Simulation summary

Zr2Nb3Fe [R-3m], Ru substituting for Fe, 1 in 4 by hybrid DFT (HSE06) (remark: doubtful: it includes the strain energy of another functional's geometry) -> substitutional energy -2.6 eV
Ba2AgZn3Sb4 [C222], Sn substituting for Sb (site 1 of 3), 1 in 12 by DFT (r2SCAN) -> density of states N(E) averaged over approximately EF ± 0.4 eV 0.224 states/eV per atom
Sc₄PSe₂S [P2/m], Te_S, 1 in every 4 substituted by DFT-PBEsol -> substitutional energy 2.2 eV
(110)-oriented VW₂GeSi₅ surface [I4mm], 6.8 Å thick film by DFT (r2SCAN) -> average nearest-neighbor distance 2.510 angstrom, distance between the top and bottom atomic planes of the slab 4.807 angstrom, minimum nearest-neighbour distance 2.458 angstrom
Pt₃Zn₂O₈ [C2/m] by DFT-PBEsol -> reciprocal of the direction-averaged inverse hole effective mass 1.506 m0
RuTlOCl₄ [C2/m], 2D sheet, 1 ML by rVV10 (remark: doubtful) -> cleavage energy 0.4 J m-2
CaRuBN [P4/nmm], O_N, 1 in every 8 substituted by DFT (r2SCAN) -> lattice parameter along the a axis 3.594 angstrom, unit-cell parameter c 7.971 angstrom, avg. dopant–NN distance 1.408 angstrom, ΔV/V (per-atom volumes) -0.353 %
Hf2Zr2S7Se [P3m1], neutral Hf interstitial, 48-atom cell by DD-r2SCANH -> theoretical width of the largest electronic gap close to EF 0.523 eV, theoretical energy separation between the highest filled and lowest empty states 0.000 eV
Y₂CdSe₄ [I4₁/amd], Sb_Se, 1 in every 16 substituted by PBE0 (remark: doubtful) -> theoretical width of the largest electronic gap close to EF 0.921 eV, theoretical energy separation between the highest filled and lowest empty states 0.921 eV, net spin magnetization integrated over the cell 1.001 μB
SrCuTeO₆ [P312], neutral Oᵢ, 27-site supercell, all Δμ = 0 relative to the elemental phases by SevenNet-0 (machine-learned potential) -> E_form 0.8 eV
Hf2ZrFe9 [R-3m], neutral Fe vacancy (site 2 of 3), 36-atom cell, from the pure elements by SevenNet-0 (machine-learned potential) -> E_form 1.3 eV
La₆Rh₂CoAu [R3], neutral V_Rh (next to 1 Au and 6 La), 30-site supercell, all Δμ = 0 relative to the elemental phases by MACE-MPA-0 (machine-learned potential) -> E_form 1.8 eV
SiBiTe₃, neutral Si_Bi in a sheet, periodic cell with 30 atoms by hybrid DFT (HSE06) -> theoretical width of the largest electronic gap close to EF 0.752 eV, maximum site-projected spin moment 0.153 μB
Cd₃ZnTe₄ [I4̄2m] by DFT (r2SCAN) -> C44 22.96 GPa, Poisson's ratio (Voigt–Reuss–Hill average) 0.329, polycrystalline longitudinal sound velocity 3.377 km/s, isotropic aggregate VS 1.706 km/s, Debye temperature (elastic) 177.3 K
Rh₅Ge₃, (100) thin film, about 14 Å thick, with platinum in place of the outermost rhodium by optPBE-vdW -> theoretical band gap 0.0 eV
Mg3Cu8Zn [Cm], neutral Zn-on-Cu antisite (site 2 of 6), 36-atom cell by DFT-PBEsol -> density of states N(E) averaged over approximately EF ± 0.4 eV 0.372 states/eV per atom
trirutile Ta₂VO₆, Se_O (site 2 of 2), 1 in every 24 substituted by N12 (remark: not the ground state; doubtful: it includes the strain energy of another functional's geometry) -> substitutional energy 6.0 eV
(100)-oriented Ga₂Al₃P₅ surface [C2], 12.9 Å thick film by HSE03 -> theoretical band gap 1.0 eV
(100)-oriented BaRh₂GeP surface [I4mm], 6.0 Å thick film by PET-OMat-S (machine-learned potential) -> surface energy γ 1.1 J m-2
YScTe₄ [C2/c] by DFT (r2SCAN) -> mass density 5.996 g/cc, average nearest-neighbor distance 2.942 angstrom, lattice parameter along the a axis 7.057 angstrom, lattice parameter b 14.29 angstrom, unit-cell parameter c 7.524 angstrom, conventional unit-cell parameter β 109.8 degrees
Hf₃Ti₂Se₈Te₂ [Cm] by r2SCAN+D3(BJ) -> ΔHf -1.3 eV/atom
ScZrSi [P4/nmm], neutral Sc vacancy, 24-atom cell, from the pure elements by DFT-PBEsol -> E_form 3.8 eV
Zr₃NbC₄ [Cmmm], neutral V_C (next to 1 Nb and 5 Zr), 32-site supercell, all Δμ = 0 relative to the elemental phases by DFT (LDA) (remark: doubtful: it includes the strain energy of another functional's geometry) -> E_form 1.1 eV
Ba4PbAt4 [C2/m] by PET-MAD-S 1.6 (machine-learned potential) -> lowest ω_opt(Γ) (< 0 if imaginary) 21.13 cm⁻¹